Task: estimate the PBEsol result for Cu2In2S3O in Cm.
Answer: highest zone-centre vibration of the computed cell 530.2 cm⁻¹ and energy of mixing from CuInO2 and CuInS2 in the R-3m structure 75.84 meV/atom

Task: estimate the PBEsol result for SrGa in C2/m.
Answer: highest zone-centre vibration of the computed cell 234.3 cm⁻¹